First-principles data

1. CaAg2Zn2 (space group I4/mmm): r2SCAN (remark: metallic, and in good metals electrons carry most of the heat) electronic thermal conductivity by Wiedemann Franz at 300 K 74 W/(m K), bulk over shear modulus 3.86, longitudinal sound speed 3.68 km/s, transverse sound speed 1.61 km/s, mean sound speed 1.82 km/s, Debye temperature 200 K, minimum lattice thermal conductivity 0.52 W/(m K)